Simulation summary

formula; system; functional; remark; layer adsorption energy per O atom, referenced to H2O(g) minus H2(g), exothermic negative [eV]
layer of atomic O on the Si-terminated hexagonal MoSi2(10-11) surface; 9.8 oxygen atoms per square nanometer; BEEF-vdW on rescaled rev-vdW-DF2 geometries; "the same calculation in rev-vdW-DF2 missed its lab check on pure metals; the layer reconstructs the surface, and other reconstructions may be lower"; -1.26